First-principles data

2H-SnS2 [P-3m1], -3% uniaxial strain along [1-100]
functional: rev-vdW-DF2
energy relative to the unstrained cell: 7.602 meV/atom
uniaxial stress, positive in tension: -3.474 GPa

ScSeF [C2/m], +2.25% biaxial strain in the (001) plane
functional: rVV10
energy relative to the unstrained cell: 6.494 meV/atom
mean in-plane stress, positive in tension: 2.510 GPa

B7NP6 [I-4m2], -1.2% uniaxial strain along [001]
functional: PET-MAD-S 1.6 (machine-learned potential)
energy relative to the unstrained cell: 1.705 meV/atom
uniaxial stress, positive in tension: -4.069 GPa

Sc2HfTe4 [Cmmm], +2% biaxial strain in the (001) plane
functional: SevenNet-0 (machine-learned potential)
energy relative to the unstrained cell: 4.042 meV/atom
mean in-plane stress, positive in tension: 1.125 GPa

MgO [Fm-3m], +1.2% biaxial strain in the (110) plane
functional: r2SCAN
energy relative to the unstrained cell: 2.970 meV/atom
mean in-plane stress, positive in tension: 4.740 GPa

Hg2Zn4TeSSe4 [C2], applied [100]–[010] shear of +3.6%
functional: PET-MAD-S 1.6 (machine-learned potential)
energy relative to the unstrained cell: 3.162 meV/atom
shear stress: 1.098 GPa

SiC [C2/m], -1.2% uniaxial strain along [100]
functional: TPSS
energy relative to the unstrained cell: 2.027 meV/atom
uniaxial stress, positive in tension: -4.876 GPa

coesite (SiO2) [C2/c], +0.5% biaxial strain in the (010) plane
functional: PET-OMat-S+D3(BJ) (machine-learned potential)
energy relative to the unstrained cell: 0.450 meV/atom
mean in-plane stress, positive in tension: 1.284 GPa

Sn3Si2 [Imm2], +1% uniaxial strain along [010]
functional: GFN1-xTB (tight binding)
energy relative to the unstrained cell: 0.474 meV/atom
uniaxial stress, positive in tension: 0.578 GPa

Al4AsS3 [I4/mmm], +1.2% uniaxial strain along [001]
functional: CHGNet 0.3.0 (machine-learned potential)
energy relative to the unstrained cell: 0.958 meV/atom
uniaxial stress, positive in tension: 1.452 GPa

Sr2CuInO3S [P4/nmm], +1.6% (001) biaxial strain
functional: PBEsol
energy relative to the unstrained cell: 4.389 meV/atom
mean in-plane stress, positive in tension: 2.709 GPa

SrTa2O6 [C2/m], +3.6% shear strain between [100] and [010]
functional: PET-OMAD-S+D3(BJ) (machine-learned potential)
energy relative to the unstrained cell: 2.478 meV/atom
shear stress: 1.557 GPa

Mg3BN3 [P4/mmm], under uniaxial strain of -1.2% in the [001] direction
functional: r2SCAN
energy relative to the unstrained cell: 1.321 meV/atom
uniaxial stress, positive in tension: -3.310 GPa

Sb4Se4TeS [P2/m], -0.5% (001) biaxial strain
functional: MACE-MPA-0+D3(BJ) (machine-learned potential)
energy relative to the unstrained cell: 0.235 meV/atom
mean in-plane stress, positive in tension: -0.291 GPa

PbSnSe2 [P4/mmm], -1.6% (001) biaxial strain
functional: PBEsol
energy relative to the unstrained cell: 7.068 meV/atom
mean in-plane stress, positive in tension: -2.666 GPa

NaGaAs [C2/m], +1.12% shear strain between [001] and [010]
functional: rSCAN
energy relative to the unstrained cell: 0.127 meV/atom
shear stress: 0.155 GPa

Y2CN2O2 [P-3m1], -3% (0001) biaxial strain
functional: r2SCAN
energy relative to the unstrained cell: 19.41 meV/atom
mean in-plane stress, positive in tension: -7.543 GPa

AuLiCuPSe4 [I-4], uniaxial [001] strain of +1.5%, laterally clamped
functional: PBEsol
energy relative to the unstrained cell: 0.919 meV/atom
uniaxial stress, positive in tension: 0.897 GPa

antiperovskite Ca3SnO, +1.5% (111) biaxial strain
functional: rSCAN
energy relative to the unstrained cell: 4.592 meV/atom
mean in-plane stress, positive in tension: 2.025 GPa

MgCN2 [R-3m], under uniaxial strain of -0.5% in the [0001] direction
functional: PBEsol
energy relative to the unstrained cell: 0.328 meV/atom
uniaxial stress, positive in tension: -1.710 GPa

Be3ZnSe4 [P-43m], +0.5% biaxial strain in the (110) plane
functional: GFN1-xTB (tight binding)
energy relative to the unstrained cell: 0.496 meV/atom
mean in-plane stress, positive in tension: 0.840 GPa

ZnGa2GeN4 [I-42m], +4.5% (001) biaxial strain
functional: r2SCAN
energy relative to the unstrained cell: 32.64 meV/atom
mean in-plane stress, positive in tension: 9.782 GPa

Be2PN3 [Cmc21], uniaxial [001] strain of +1.5%, laterally clamped
functional: rMS-RPBEl
energy relative to the unstrained cell: 2.740 meV/atom
uniaxial stress, positive in tension: 7.936 GPa

CuBS2 [I-42d], under uniaxial strain of +0.5% in the [110] direction
functional: r2SCAN
energy relative to the unstrained cell: 0.199 meV/atom
uniaxial stress, positive in tension: 0.910 GPa